Calculated properties

Rh substituting for one Ru atom at a depth of 4.6 Å in Ru(10-10) by rev-vdW-DF2 => height of Rh above the clean surface's top atoms -4.59 Å, displacement of Rh from the lattice site 0.00 Å, distance from Rh to the nearest Ru 2.66 Å, Bader charge of Rh -0.21 e, largest displacement of a host atom 0.01 Å